DFT results

- Au2 Ba5 O8 (I4/mmm), at T = 300 K: r²SCAN κL 2.4 W m⁻¹ K⁻¹, kL (no isotope scattering) 2.4 W m⁻¹ K⁻¹, lattice thermal conductivity at a grain size of 100 nm 1.9 W m⁻¹ K⁻¹, lattice component of thermal diffusivity 1.2 mm²/s, CV/V 2.05 MJ/(m³ K), heat-capacity-weighted phonon–phonon linewidth in per cent of frequency 3.3
- ordered Ga0.5Al0.5O (R-3m): r²SCAN one-dimensional r.m.s. amplitude of vibration of gallium atoms at 298 K 0.084 angstrom, one-dimensional r.m.s. amplitude of vibration of aluminum atoms at 298 K 0.054 angstrom, one-dimensional r.m.s. amplitude of vibration of oxygen atoms at 298 K 0.059 angstrom